First-principles data

MgSn3O4 [No. 107] | optB88-vdW | computed band gap 1.58 eV
AgMnInS3 [No. 1], +2% isotropic strain within the (001) plane | N12 | magnetic moment 0.00 μB/atom
MoPt2-type WPt2, uniaxial [100] strain of -0.75% | PET-OMAD-S (machine-learned potential) | E_strain 0.905 meV/atom | axial stress under uniaxial loading (tensile positive) -2.715 GPa
SrCaSc4O8 [F-43m] | DFT-HSE06 | computed minimum direct band gap 5.775 eV
NiO [Fm-3m] | LDA+U (remark: not the ground state) | magnetic moment 1.00 μB/atom
Ba4PBiO [No. 107] | DFT-HSE06 (remark: without LO-TO splitting) | highest optical phonon frequency at Γ 285 cm^-1
LiLaNI [R3m] | PBEsol+D3(BJ) (remark: doubtful: it includes the strain energy of another functional's geometry) | formation energy per atom -1.40 eV per atom
Zr4TiIn [P4/mmm] | DFT (LDA) | lowest optical phonon frequency at Γ (imaginary shown as negative) 53.53 cm^-1
Pb4Se3Te [Pmmm] | DFT-PBEsol | mean atomic volume 29.7 Å³/atom
Ni5Li [No. 123] | rev-vdW-DF2 | formation energy per atom 0.02 eV per atom
Mg2Cd3S5 [R-3m], +2% biaxial strain in the (10-10) plane, other dimensions held | DFT-r2SCAN | lowest optical phonon frequency at Γ (imaginary shown as negative) 45.67 cm^-1 | average ε_∞ 6.451 | n_avg (long-wavelength limit, mean over directions) 2.540
NaZnBi [No. 186] | DFT-PBEsol | computed band gap 0.00 eV